Computed values

We ran HSE06 + spin-orbit coupling on holes in Rb$_2$SnCl$_6$ (Fm$\bar{3}$m) and found that its thermopower S with 1e+18 carriers/cm³ at 900 K is 824 μV K⁻¹, its thermopower S with 1e+19 carriers/cm³ at 900 K is 625 μV K⁻¹, its thermopower S with 1e+20 carriers/cm³ at 900 K is 427 μV K⁻¹ and its thermopower S with 1e+21 carriers/cm³ at 900 K is 230 μV K⁻¹.